DFT results

DFT-LDA run on wurtzite Al₀.₇₅Sc₀.₂₅N alloyed with La at 8.33% of the cation sites, stress-free, one quasi-random Al32Sc12La4N48 cell (remark: the same calculation in r2SCAN+rVV10 missed its lab check) finished: ε∞ perpendicular to c = 5.75, ε∞ (E ∥ c) = 5.91
DFT-LDA run on wurtzite GaN alloyed with Sc at 50% of the cation sites, (0001) film at -2% biaxial strain, one quasi-random Ga24Sc24N48 cell (remark: the same calculation in r2SCAN+rVV10 missed its lab check) finished: ε∞ perpendicular to c = 6.29, ε∞ (E ∥ c) = 6.56
r2SCAN meta-GGA run on wurtzite Al₀.₆₇Sc₀.₃₃N alloyed with La at 8.33% of the cation sites, (0001) film at 0% biaxial strain, one quasi-random Al28Sc16La4N48 cell (remark: the same calculation in r2SCAN+rVV10 missed its lab check) finished: ε∞ perpendicular to c = 5.43, ε∞ (E ∥ c) = 5.55
GGA-PBEsol run on wurtzite GaN with substitutional Zn on 18.8% of cations, charge-compensated by N vacancies on 6.25% of the N sublattice, stress-free, one quasi-random Ga39Zn9N45 cell (remark: the same calculation in r2SCAN+rVV10 missed its lab check; the gap is narrow, which makes responses unsure) finished: ε∞ perpendicular to c = 6.55, ε∞ (E ∥ c) = 6.74
DFT-LDA run on wurtzite GaN alloyed with Y at 8.33% of the cation sites, (0001) film at +1% biaxial strain, one quasi-random Ga44Y4N48 cell (remark: the same calculation in r2SCAN+rVV10 missed its lab check) finished: ε∞ perpendicular to c = 5.98, ε∞ (E ∥ c) = 6.07
HSE06 hybrid DFT run on hexagonal wurtzite AlN containing scandium on 16.7% of cation sites, arranged as whole columns along [0001], stress-free, Al40Sc8N48 cell (remark: the same calculation in r2SCAN+rVV10 missed its lab check) finished: ε∞ perpendicular to c = 4.46, ε∞ (E ∥ c) = 4.62
GGA-PBEsol run on wurtzite GaN alloyed with Lu at 8.33% of the cation sites, (0001) film at -3% biaxial strain, one quasi-random Ga44Lu4N48 cell (remark: the same calculation in r2SCAN+rVV10 missed its lab check) finished: ε∞ perpendicular to c = 5.82, ε∞ (E ∥ c) = 6.21
DFT-LDA run on wurtzite AlN alloyed with Y at 16.7% of the cation sites, (0001) film at -2% biaxial strain, one quasi-random Al40Y8N48 cell (remark: the same calculation in r2SCAN+rVV10 missed its lab check) finished: ε∞ perpendicular to c = 5.07, ε∞ (E ∥ c) = 5.24